Task: estimate the DFT-PBEsol result for Hf2Si (I4/mcm, No. 140).
Answer: ρλ along the c-axis 10.96 10⁻¹⁶ Ω m²

Q: What does DFT-PBE give for Bi (P63/mmc, No. 194) (remark: doubtful)?
A: The ρλ along the c-axis is 8.411 10⁻¹⁶ Ω m².

Q: What does DFT-PBE give for Hf2NbC2N (I4mm)?
A: The ρλ along the c-axis is 19.55 10⁻¹⁶ Ω m².

Task: estimate the DFT-PBEsol result for CaFe2P2 (I4/mmm, No. 139).
Answer: ρλ along the c-axis 12.82 10⁻¹⁶ Ω m²

Q: What does DFT-PBEsol give for α-ThSi2-type LaSi2?
A: The ρλ along the c-axis is 11.83 10⁻¹⁶ Ω m².

Q: What does DFT-PBE give for YNi2B2C (I4/mmm, No. 139) (pressure: 3 GPa)?
A: The ρλ along the c-axis is 12.56 10⁻¹⁶ Ω m².

Q: What does DFT-PBE give for ZrWSi (P3m1) (remark: doubtful)?
A: The ρλ along the c-axis is 26.65 10⁻¹⁶ Ω m².

Task: estimate the PBE+D3(BJ) result for HfTe2 (P-3m1, No. 164).
Answer: ρλ along the c-axis 78.49 10⁻¹⁶ Ω m²

Q: What does DFT-PBEsol give for CuAl2 (P-3m1)?
A: The ρλ along the c-axis is 13.83 10⁻¹⁶ Ω m².

Q: What does DFT-PBEsol give for LuNi2B2Ge (I4/mmm, No. 139)?
A: The ρλ along the c-axis is 11.04 10⁻¹⁶ Ω m².

Q: What does DFT-PBEsol give for PtCoO2 delafossite (remark: doubtful)?
A: The ρλ along the c-axis is 5880 10⁻¹⁶ Ω m².